Compound & Symmetry & System & Theory & Remark & Result & observed \\
\hline
Nb₂CN & P6̄m2 & - & DFT (LDA) & - & density of electronic states g(E) within roughly 0.4 eV on either side of the Fermi level 0.477 states/eV per atom & - \\
MgGeO₃ ilmenite & - & (0001)-oriented surface, 9.3 Å thin film & DFT-PBEsol & doubtful: it includes the strain energy of another functional's geometry & surface formation energy 0.98 J/m² & - \\
Cu₄LaCaGe₄ & C2/m & (010)-oriented surface, 6.3 Å thin film & DFT-PBE & - & mean nearest-neighbor separation 2.566 angstrom; film thickness (nucleus to nucleus) 4.659 angstrom; minimum interatomic distance 2.409 angstrom & - \\
CsO₂ & I4/mmm & F-for-O substitution (FO), 1-in-16 doping, with -2% equibiaxial strain parallel to (001) & DFT-r2SCAN & - & substitutional energy -1.13 eV & - \\
HfSeS & Cm & - & MS2 & doubtful: it includes the strain energy of another functional's geometry & enthalpy of mixing ΔH_mix from the P3̄m1 end members HfSe₂ and HfS₂ 1.549 meV atom⁻¹ & - \\
cubic Na₃SbSe₄ & - & (001)-oriented surface, 14.8 Å thin film & DFT-PBEsol & - & IP 5.65 eV & - \\
PbSi₄Ge₅ & I4̄ & - & DFT (LDA) & - & calculated max. energy gap near EF 0.429 eV; calculated occupied-unoccupied gap 0.429 eV & - \\
ordered In₀.₅Ga₀.₅N & Cm & C-for-N substitution (CN) (site 6 of 6), 1 in every 18 substituted & PW91 & doubtful: it includes the strain energy of another functional's geometry & substitutional energy 3.04 eV & - \\
MgCdZn2O4 & Amm2 & - & DFT-r2SCAN & - & lattice constant a 3.323 angstrom; b 7.853 angstrom; lattice constant c 8.269 angstrom; density 5.101 g/cm3; mean nearest-neighbor separation 1.989 angstrom; minimum interatomic distance 1.966 angstrom & - \\
ordered InSe₀.₅S₀.₅ & Cm & 2D sheet, 1L & r²SCAN+D3(BJ)-ATM & doubtful & IP 6.51 eV & - \\
SnGeSb₄Se₈ & C2/m & 2D sheet, number of layers: 2 & rVV10 & - & mean nearest-neighbor separation 2.857 angstrom; vertical distance between the top and bottom atoms 23.45 angstrom; mean interlayer spacing ⟨d⟩ 13.04 angstrom & - \\
ScSbSe₂Te & R3m & - & MACE-MPA-0+D3(BJ) (machine-learned potential) & - & elastic constant C44 15.90 GPa; Poisson's ratio (Hill) 0.244 & - \\
In3AlP4 & P-4m2 & neutral O interstitial, 32-atom cell, from the pure elements & DFT (LDA) & doubtful: it includes the strain energy of another functional's geometry & formation enthalpy -2.62 eV & - \\
Si2N2O & Cmc21 & (010) surface, 11.0 Å film & SevenNet-0 (machine-learned potential) & - & surface formation energy 2.12 J/m² & - \\
A15 V3Ir & Pm-3n & - & DFT-r2SCAN & - & density of electronic states g(E) within roughly 0.4 eV on either side of the Fermi level 0.726 states/eV per atom & - \\
GeSi₂ & C2/c & (001)-oriented surface, 12.9 Å film with H-terminated surfaces & BLYP & - & electron affinity (EA) 3.49 eV & - \\
C & - & substitutional N (NC) in a sheet, 1 in every 32 substituted & DFT-PBE & - & work function φ 3.34 eV & - \\
GaAl & Cm & (010) surface, 4.5 Å film & DFT-PBEsol & - & density of electronic states g(E) within roughly 0.2 eV on either side of the Fermi level 0.503 states/eV per atom & - \\
Ga₄In₂P₃Sb₃ & Pmm2 & Mg-for-Ga substitution (MgGa) (next to 4 Sb), 1 in every 8 substituted & DFT-PBEsol & - & lattice constant a 4.042 angstrom; b 13.01 angstrom; lattice constant c 5.871 angstrom; mean dopant-site bond length (CN = 4) 2.714 angstrom; relative change in mean atomic volume -0.022 % & - \\
wurtzite ZnS & - & Se-for-S substitution (SeS), 1 in every 18 substituted & HSE06@PBE & - & calculated max. energy gap near EF 3.219 eV; calculated occupied-unoccupied gap 3.219 eV & undoped ZnS (2H, P63mc): band gap = 3.91 eV (2 K, gap at Gamma) \\
Mg6Zn2BN & No. 123 & neutral B-on-Zn antisite, 40 atoms per supercell & DFT-PBE & - & density of electronic states g(E) within roughly 0.4 eV on either side of the Fermi level 0.337 states/eV per atom & - \\
Al₂GaAs₂Sb & P3m1 & neutral Al-on-Sb antisite defect (AlSb), 24-atom supercell, elemental reference states & PBE+D4 & doubtful: it includes the strain energy of another functional's geometry & formation enthalpy 1.97 eV & - \\
NiFeMn & P3m1 & (112̄0)-oriented surface, 3.7 Å thin film & DFT-PBEsol & doubtful & mean nearest-neighbor separation 2.235 angstrom; film thickness (nucleus to nucleus) 2.310 angstrom; minimum interatomic distance 2.122 angstrom & - \\
ordered InSe₀.₂₅S₀.₇₅ & Pm3̄m & - & DFT-PBEsol & - & formation enthalpy -0.44 eV per atom & - \\
orthorhombic NiSi & Pnma & (001)-oriented surface, 8.3 Å thin film & RPBE & doubtful: it includes the strain energy of another functional's geometry & surface formation energy 1.69 J/m² & - \\
stannite CdCu₂GeSe₄ & - & neutral vacant Se site (VSe), 32-atom supercell, elemental reference states & DFT-r2SCAN & - & formation enthalpy 2.00 eV & - \\
NbTiBa₂S₆ & P3̄m1 & - & DFT-PBEsol & - & formation enthalpy -1.67 eV per atom & - \\
rock-salt SrTe & Fm-3m & Hg substituting for Sr, 1 in 16 & HSE06@PBE & - & calculated occupied-unoccupied gap 1.252 eV & - \\
ordered Cd₀.₅Zn₀.₅O & Cmmm & - & MACE-MPA-0 (machine-learned potential) & - & isotropic shear modulus μ (Hill approximation) 23.65 GPa; VRH Young's modulus 65.82 GPa; Poisson's ratio (Hill) 0.392; vL (polycrystal) 4.832 km/s; speed of sound (shear waves, polycrystal) 2.040 km/s; θD^el 276.5 K & - \\
Ir₂RuSi₆ & P3̄m1 & neutral Ru-on-Si antisite defect (RuSi) (next to 4 Ir), 36-atom supercell, elemental reference states & DFT-PBEsol & - & formation enthalpy 1.21 eV & - \\
PtPdSrAs₂ & Cmme & Ag-for-Pt substitution (AgPt), 1 in every 6 substituted & DFT-PBE & doubtful: it includes the strain energy of another functional's geometry & substitutional energy 1.05 eV & - \\
ordered Hf₀.₅Zr₀.₅S₂ & I4̄m2 & - & DFT-r2SCAN & - & calculated energy band gap 0.74 eV & - \\